Formula & Space group & Functional & Result \\
\hline
MgHg2Zn3S6 & P3m1 & DFT-PBEsol & elastic constant C13 46.31 GPa; elastic constant C33 123.8 GPa; elastic constant C44 18.75 GPa; Poisson's ratio (Hill average) 0.348; longitudinal speed of sound in a polycrystal 4.303 km/s; transverse speed of sound in a polycrystal 2.075 km/s \\
BaRh & P63/mmc & DFT-HSE06 & elastic constant C13 30.48 GPa; elastic constant C33 155.9 GPa; elastic constant C44 8.84 GPa; Poisson's ratio (Hill average) 0.351; longitudinal speed of sound in a polycrystal 3.235 km/s; transverse speed of sound in a polycrystal 1.551 km/s \\
YZn3N3 & P63/mmc & DFT-PBEsol & elastic constant C13 76.52 GPa; elastic constant C33 286.4 GPa; elastic constant C44 73.37 GPa; Poisson's ratio (Hill average) 0.264; longitudinal speed of sound in a polycrystal 6.534 km/s; transverse speed of sound in a polycrystal 3.698 km/s \\
CsNaMg2Sb2 & P-3m1 & DFT-PBEsol & elastic constant C13 9.96 GPa; elastic constant C33 35.35 GPa; elastic constant C44 13.93 GPa; Poisson's ratio (Hill average) 0.232; longitudinal speed of sound in a polycrystal 3.401 km/s; transverse speed of sound in a polycrystal 2.009 km/s \\
VPdS2 & P-6m2 & DFT-PBEsol & elastic constant C13 75.02 GPa; elastic constant C33 507.4 GPa; elastic constant C44 33.63 GPa; Drude plasma energy (mean over directions) 3.337 eV; Drude plasma energy (in the basal plane) 3.621 eV; Drude plasma energy (along c) 2.680 eV \\
CsKBr2 & R-3m & DFT-PBEsol & elastic constant C13 11.16 GPa; elastic constant C33 19.84 GPa; elastic constant C44 10.78 GPa; Poisson's ratio (Hill average) 0.290; longitudinal speed of sound in a polycrystal 2.571 km/s; transverse speed of sound in a polycrystal 1.397 km/s \\
AgBiOSe & P4/nmm & DFT-PBEsol & elastic constant C13 57.86 GPa; elastic constant C33 100.5 GPa; elastic constant C44 36.04 GPa; Poisson's ratio (Hill average) 0.306; longitudinal speed of sound in a polycrystal 3.793 km/s; transverse speed of sound in a polycrystal 2.004 km/s \\
HfNbZnIn & P4mm & DFT-PBEsol & elastic constant C13 91.99 GPa; elastic constant C33 194.5 GPa; elastic constant C44 93.82 GPa; Poisson's ratio (Hill average) 0.302; longitudinal speed of sound in a polycrystal 4.500 km/s; transverse speed of sound in a polycrystal 2.398 km/s \\
TiZnIn2 & P4/mmm & DFT-PBEsol & elastic constant C13 59.75 GPa; elastic constant C33 166.9 GPa; elastic constant C44 56.76 GPa; Drude plasma energy (mean over directions) 4.579 eV; Drude plasma energy (in the basal plane) 4.536 eV; Drude plasma energy (along c) 4.665 eV \\
LuInSe2 & R-3m & DFT-PBEsol & elastic constant C13 29.40 GPa; elastic constant C33 86.36 GPa; elastic constant C44 29.38 GPa; Poisson's ratio (Hill average) 0.251; longitudinal speed of sound in a polycrystal 3.353 km/s; transverse speed of sound in a polycrystal 1.934 km/s \\
KMg4As3 & P4/mmm & DFT-PBEsol & elastic constant C13 8.42 GPa; elastic constant C33 40.99 GPa; elastic constant C44 0.40 GPa \\
HgGa2Se2 & R-3m & DFT-PBEsol & elastic constant C13 7.60 GPa; elastic constant C33 20.47 GPa; elastic constant C44 4.09 GPa; Poisson's ratio (Hill average) 0.275 \\
MgCdZn2Se4 & P3m1 & DFT-PBEsol & elastic constant C13 37.40 GPa; elastic constant C33 100.5 GPa; elastic constant C44 16.16 GPa; Poisson's ratio (Hill average) 0.343; longitudinal speed of sound in a polycrystal 4.074 km/s; transverse speed of sound in a polycrystal 1.992 km/s \\
Au2ZnSb & R3m & DFT-PBEsol & elastic constant C13 93.16 GPa; elastic constant C33 144.7 GPa; elastic constant C44 52.37 GPa; Drude plasma energy (mean over directions) 6.621 eV; Drude plasma energy (in the basal plane) 7.141 eV; Drude plasma energy (along c) 5.432 eV \\
Ga5P2As2Sb & I-4m2 & DFT-r2SCAN & elastic constant C13 50.87 GPa; elastic constant C33 117.5 GPa; elastic constant C44 57.72 GPa; Poisson's ratio (Hill average) 0.235; Vickers hardness (empirical estimate) 7.134 GPa; longitudinal speed of sound in a polycrystal 5.245 km/s \\
Ba2CrO4 & I4/mmm & DFT-r2SCAN & elastic constant C13 61.96 GPa; elastic constant C33 167.4 GPa; elastic constant C44 38.94 GPa; largest spin moment on one atom 1.847 μB; Poisson's ratio (Hill average) 0.310; longitudinal speed of sound in a polycrystal 4.840 km/s \\